According to PBEsol, Li₃Te₄VO₁₂ [P1] (remark: doubtful: it includes the strain energy of another functional's geometry) has a formation energy of -1.54 eV per atom.
At the MS2 level, CdAs2O6 [P-31m] (remark: doubtful: it includes the strain energy of another functional's geometry) shows a formation energy of -1.41 eV per atom.
At the PBE+D3(BJ) level, TiReS₃Se [P3m1] shows a formation energy of -0.78 eV per atom.
At the PET-OMat-S (machine-learned potential) level, MgIrAs2 [R3m] shows a formation energy of 0.00 eV per atom.
At the r²SCAN+SOC level, Zr8Mo4CN3 [P-3m1] (remark: doubtful: it includes the strain energy of another functional's geometry) shows a formation energy of -0.61 eV per atom.
According to r²SCAN+SOC, ordered W₀.₈₇₅Mo₀.₁₂₅ [P-4m2] (remark: doubtful: it includes the strain energy of another functional's geometry) has a formation energy of 0.11 eV per atom.
According to MACE-MPA-0 (machine-learned potential), NbMo₃N₄ [P-6m2] (P-6m2 ordering, 6% unlike pairs) has a formation energy of -0.52 eV per atom.
According to MACE-MPA-0 (machine-learned potential), TiW₂Al [Fm-3m] has a formation energy of 0.16 eV per atom.
According to RPBE, ordered ScGa₀.₅Al₀.₅O₃ [R3] has a formation energy of -2.87 eV per atom.
According to PET-OMAD-S (machine-learned potential), AuInClBr [Amm2] (remark: doubtful: it includes the strain energy of another functional's geometry) has a formation energy of -0.43 eV per atom.
According to PBEsol, ordered CoGe₀.₁₂₅Si₀.₈₇₅ [R3] has a formation energy of -0.67 eV per atom.
According to LDA, CdHg₅Se₆ [C2] (remark: doubtful: it relaxed to a cell whose proportions differ from the given one's by over 8%) has a formation energy of -0.30 eV per atom.
At the PET-MAD-S 1.6 (machine-learned potential) level, MoRuN₂ [Pnnm] shows a formation energy of 0.00 eV per atom.
At the PET-OMat-S (machine-learned potential) level, CoPdGe₂ [P2₁] shows a formation energy of -0.22 eV per atom.
According to r2SCAN, cubic perovskite AgMgF₃ [Pm-3m] (remark: doubtful: it includes the strain energy of another functional's geometry) has a formation energy of -2.79 eV per atom.
According to PBE+U, PbV2F8 [I4/mmm] has a formation energy of -2.95 eV per atom.
According to MACE-MPA-0 (machine-learned potential), TaWSi₄ [Cmmm] has a formation energy of -0.37 eV per atom.
At the PBE level, Al₃BAs₄ [P-43m] shows a formation energy of -0.24 eV per atom.
At the MACE-MPA-0 (machine-learned potential) level, WVC₂ [Pmm2] shows a formation energy of -0.18 eV per atom.
At the PET-OMat-S (machine-learned potential) level, Mg₂AuIn [Pmm2] shows a formation energy of -0.25 eV per atom.
At the PBE level, ZrIn8 [I4/mmm] shows a formation energy of 0.02 eV per atom.
According to PBEsol, Hg₇SSe₆ [Imm2] has a formation energy of -0.19 eV per atom.
According to PET-OMAD-S (machine-learned potential), K₂AgInCl₆ [Fm-3m] has a formation energy of -1.35 eV per atom.
According to MACE-MPA-0 (machine-learned potential), PbHg₆Se₇ [R3m] has a formation energy of -0.24 eV per atom.